Calculated properties

Within rVV10, the (100) surface of AuAl (space group Pnma) (15.5 Å film) is found to have a N(E) within ~0.2 eV of EF of 0.316 states/eV per atom. Within r²SCAN+rVV10, the (100) surface of Ni3GeSi2 (space group P21/m) (11.4 Å film) is found to have a N(E) within ~0.2 eV of EF of 0.335 states/eV per atom. The (010) surface plane of PdGa₃Sn (space group P2₁/m, monoclinic) (t_film = 3.9 Å) was studied in DFT (LDA), where its N(E) within ~0.2 eV of EF equals 0.370 states/eV per atom. The (010) surface plane of Sr₃In₄Ge₂ (space group C2/m, monoclinic) (t_film = 9.2 Å) was studied in DFT-r2SCAN, where its N(E) within ~0.2 eV of EF equals 0.429 states/eV per atom. Within SCAN+rVV10, the (101) surface plane of Sc₄TiIr₅ (space group P4/mmm, tetragonal) (t_film = 12.2 Å) is found to have a N(E) within ~0.2 eV of EF of 0.492 states/eV per atom. A (010) slab of TiPd (around 11 Å in thickness, indices relative to the ordered structure's axes) was studied in DFT-HSE06, where its N(E) within ~0.2 eV of EF equals 0.795 states/eV per atom. Ta₂Nb₅ (space group I4/mmm, tetragonal) was studied in DFT-r2SCAN, where its N(E) within ~0.2 eV of EF equals 1.447 states/eV per atom. Within DFT-r2SCAN, LaPt2PdSi2 (space group P-3m1) is found to have a N(E) within ~0.2 eV of EF of 0.414 states/eV per atom. Within DFT-PBEsol, Y₅SbBi₄ (space group Immm, orthorhombic) is found to have a N(E) within ~0.2 eV of EF of 0.160 states/eV per atom, a G_Hill of 33.52 GPa, an aggregate Young's modulus Y (VRH) of 84.93 GPa, a Voigt-Reuss-Hill Poisson ratio ν_VRH of 0.267, an isotropic aggregate VP of 3.685 km s⁻¹ and a vt (polycrystal) of 2.078 km s⁻¹. The (0001) surface plane of YZr₃ (space group P6₃/mmc, hexagonal) (t_film = 10.4 Å) was studied in DFT-r2SCAN, where its N(E) within ~0.2 eV of EF equals 1.209 states/eV per atom. A (101̄0) slab of Y₃PSe₂ (roughly 14 Å in thickness, a {211} face of the cubic parent, outermost yttrium substituted with scandium) was studied in DFT-r2SCAN, where its N(E) within ~0.2 eV of EF equals 0.428 states/eV per atom. The (001) surface plane of scandium digermanide (space group Cmcm, orthorhombic) (t_film = 7.6 Å) was studied in BEEF-vdW, where its N(E) within ~0.2 eV of EF equals 0.545 states/eV per atom. Within DFT (LDA), the (10-10) surface of AuIn (space group P63/mmc) (11.2 Å film) is found to have a N(E) within ~0.2 eV of EF of 0.381 states/eV per atom. Within DFT-r2SCAN, the (110) surface plane of MgNi₂H₃ (space group Cmce, orthorhombic) (t_film = 4.0 Å) is found to have a N(E) within ~0.2 eV of EF of 0.304 states/eV per atom. A (110) slab of RhPtPd₂Ga₂ (thickness: approx. 7 Å, indexing: ordered cell, substitution: In for outermost Ga) was studied in DFT-HSE06, where its N(E) within ~0.2 eV of EF equals 0.426 states/eV per atom. The (010) surface plane of Y₆PSe₃S₂ (space group C2/m, monoclinic) (t_film = 17.7 Å) was studied in DFT (LDA), where its N(E) within ~0.2 eV of EF equals 0.462 states/eV per atom. Within DFT-PBEsol, the (110) surface plane of Ca₃Zn₂Ge₄ (space group C2/m, monoclinic) (t_film = 11.7 Å) is found to have a N(E) within ~0.2 eV of EF of 0.304 states/eV per atom. The (100) surface plane of RhNi (space group I4₁/amd, tetragonal) (t_film = 5.4 Å) was studied in DFT-PBEsol, where its N(E) within ~0.2 eV of EF equals 1.849 states/eV per atom, its spin polarisation of the electronic states near the Fermi level equals 4.15 % and its maximum local spin moment equals 0.574 μ_B. Within DFT-HSE06, Fe₄Ni₅ (space group I4/mmm, tetragonal) is found to have a N(E) within ~0.2 eV of EF of 0.384 states/eV per atom, a spin polarisation of the electronic states near the Fermi level of -46.77 % and a maximum local spin moment of 3.309 μ_B. Within TASK, the (100) surface of CaRuSn (space group P4/nmm) (11.3 Å film) is found to have a N(E) within ~0.2 eV of EF of 0.464 states/eV per atom. The (100) surface plane of Hf₂IrSi₂ (space group P4/mbm, tetragonal) (t_film = 12.4 Å) was studied in DFT-r2SCAN, where its N(E) within ~0.2 eV of EF equals 0.314 states/eV per atom. The (11-20) surface of Fe2CoNi3 (space group P-3m1) (3.7 Å film) was studied in DFT-r2SCAN, where its N(E) within ~0.2 eV of EF equals 0.799 states/eV per atom, its spin polarisation of the electronic states near the Fermi level equals -64.13 % and its maximum local spin moment equals 3.180 μ_B. Within mBEEF, the (110) surface plane of AgCu₂ (space group I4/mmm, tetragonal) (t_film = 3.8 Å) is found to have a N(E) within ~0.2 eV of EF of 0.321 states/eV per atom. TiWN2 (space group P3m1) was studied in HSEsol, where its N(E) within ~0.2 eV of EF equals 0.446 states/eV per atom.